| formula | case | theory | remark | result |
|---|---|---|---|---|
| amorphous Ga-Zn oxide (Ga:Zn = 5:1) | Ga atom (bonded to 5 O; 3.87 Å from the defect) at an O vacancy (charge +2; the missing O was bonded to 3 Ga; nearest metals Ga at 1.6 Å, Ga at 2.2 Å, Ga at 2.6 Å, Ga at 3.3 Å and Ga at 3.4 Å) | HSE06 on r²SCAN geometries | such values missed their lab check; a learned potential made the glass; includes a lasting rearrangement of the glass | ⁷¹Ga NMR quadrupolar coupling parameter C_Q 20.2 MHz |
| a-In–Ga–Zn–O with cation ratio In:Ga:Zn = 1:4:1 | Ga atom (bonded to 5 O; to 6 O without the defect; 2.34 Å from the defect) at an O vacancy (charge +2; the missing O was bonded to 3 Ga; nearest metals Ga at 1.6 Å, Ga at 2.3 Å, Ga at 3.0 Å, Ga at 3.2 Å and Ga at 3.3 Å) | HSE06 on r²SCAN geometries | such values missed their lab check; a learned potential made the glass; includes a lasting rearrangement of the glass | ⁷¹Ga NMR quadrupolar coupling parameter C_Q 7.2 MHz |
| amorphous ternary oxide containing indium and gallium in a mole ratio of 1 to 5 | Ga atom (bonded to 5 O; to 4 O without the defect; 3.81 Å from the defect) at an O vacancy with one H 2.9 Å away (charge -1; as H on metal; the missing O was bonded to 4 Ga; the metals nearest to the vacant site are Ga at 1.4 Å, Ga at 1.5 Å, Ga at 2.4 Å, Ga at 3.5 Å and Ga at 3.8 Å) | r2SCAN | such values missed their lab check; a learned potential made the glass; metals trap two of the electrons, and in HSE06 such forms are almost never as stable as charge +1 | ⁷¹Ga NMR quadrupolar coupling parameter C_Q 18.5 MHz; quadrupolar asymmetry parameter ηQ 0.38 |
| amorphous ternary oxide containing gallium and zinc in a mole ratio of 2 to 1 | Ga atom (with a share of the trapped electrons; neighbours O at 1.86, 1.88 and 2.03 Å; nearest metal Ga at 2.55 Å; 1.73 Å from the defect) at an O vacancy holding one H (charge -1; as H on metal; the missing O was bonded to 3 Ga; nearest metals Ga at 1.6 Å, Ga at 1.7 Å, Ga at 2.2 Å, Zn at 3.3 Å and Ga at 3.5 Å) | HSE06 on r²SCAN geometries | such values missed their lab check; a learned potential made the glass; metals trap two of the electrons | ⁷¹Ga NMR quadrupolar coupling parameter C_Q 24.2 MHz; quadrupolar asymmetry parameter ηQ 0.50 |
| amorphous ternary oxide containing gallium and zinc in a mole ratio of 1 to 1 | Ga atom (bonded to 4 O at 1.83 to 1.89 Å) (the highest in coupling of 3 such), no defects, quench #7 | LAK on r²SCAN geometries | such values missed their lab check; a learned potential made the glass | ⁷¹Ga NMR quadrupolar coupling parameter C_Q 31.3 MHz |
| amorphous In-Ga oxide (In:Ga = 1:2) | Ga atom (bonded to 4 O at 1.77 to 1.89 Å), defect-free, quenched sample 5 | r²SCAN with semicore states | such values missed their lab check; a learned potential made the glass; the sign means little, as η is near 1 | ⁷¹Ga NMR quadrupolar coupling parameter C_Q -22.9 MHz |
| amorphous In-Ga-Zn oxide (In:Ga:Zn = 3:2:1) | Ga atom (bonded to 4 O; 3.49 Å from the defect) at interstitial H (charge -1; as H on metal; nearest metals Zn at 1.8 Å, In at 1.8 Å, In at 2.7 Å, Zn at 3.3 Å and Zn at 3.3 Å) | LAK on r²SCAN geometries | such values missed their lab check; a learned potential made the glass; usually not the lowest form at this charge | ⁷¹Ga NMR quadrupolar coupling parameter C_Q 15.3 MHz |
| a-In–Ga–Zn–O with cation ratio In:Ga:Zn = 2:3:1 | Ga atom (bonded to 4 O; 3.39 Å from the defect) at interstitial H (charge -1; as a hydroxyl; nearest metals Ga at 2.5 Å, In at 2.6 Å, In at 2.7 Å, In at 3.0 Å and In at 3.2 Å) | HSE06 on r²SCAN geometries | such values missed their lab check; a learned potential made the glass; it may ionize in a larger cell; metals trap two of the electrons, and in HSE06 such forms are almost never as stable as charge +1 | ⁷¹Ga NMR quadrupolar coupling parameter C_Q -19.3 MHz |
| amorphous Ga2O3 | Ga atom (bonded to 4 O; to 5 O without the defect; 2.08 Å from the defect) at an O vacancy (charge +2; the missing O was bonded to 4 Ga; nearest metals Ga at 2.1 Å, Ga at 2.1 Å, Ga at 2.3 Å, Ga at 2.4 Å and Ga at 3.1 Å) | r2SCAN | such values missed their lab check; a learned potential made the glass | ⁷¹Ga NMR quadrupolar coupling parameter C_Q -18.6 MHz; quadrupolar asymmetry parameter ηQ 0.30 |
| a-In–Ga–Zn–O with cation ratio In:Ga:Zn = 1:2:1 | Ga atom (with a share of the trapped electrons; neighbours O at 1.87, 1.90 and 1.98 Å; nearest metal In at 2.66 Å; 1.6 Å from the defect) at an O vacancy (charge 0; the missing O was bonded to 1 In and 2 Ga; nearest metals Ga at 1.6 Å, In at 1.9 Å, Ga at 2.4 Å, Zn at 2.8 Å and In at 3.6 Å) | LAK on r²SCAN geometries | such values missed their lab check; a learned potential made the glass | ⁷¹Ga NMR quadrupolar coupling parameter C_Q 22.8 MHz; quadrupolar asymmetry parameter ηQ 0.81 |
| amorphous ternary oxide containing indium and gallium in a mole ratio of 2 to 1 | Ga atom (bonded to 6 O at 1.90 to 2.03 Å), no defects, quench #3 | LAK on r²SCAN geometries | such values missed their lab check; a learned potential made the glass | ⁷¹Ga NMR quadrupolar coupling parameter C_Q -10.6 MHz |
| a-In–Ga–Zn–O with cation ratio In:Ga:Zn = 4:1:1 | Ga atom (bonded to 4 O; 3.10 Å from the defect) at interstitial H (charge -1; as a hydroxyl; nearest metals Zn at 2.4 Å, In at 2.7 Å, In at 3.1 Å, Ga at 3.1 Å and Ga at 3.2 Å) | HSE06 on r²SCAN geometries | such values missed their lab check; a learned potential made the glass; it may ionize in a larger cell; metals trap two of the electrons, and in HSE06 such forms are almost never as stable as charge +1; includes a lasting rearrangement of the glass | ⁷¹Ga NMR quadrupolar coupling parameter C_Q 20.7 MHz |